First-principles data

At the DFT (r2SCAN) level, a Ba<sub>4</sub>GeO(101) slab (space group Cmcm, #63) shows a specific surface energy of 0.34 J m-2.
According to r2SCAN+U, a Fe<sub>4</sub>Nd<sub>2</sub>Ba<sub>2</sub>O<sub>11</sub>(201) slab (space group Cmmm, #65) has a specific surface energy of 1.25 J m-2.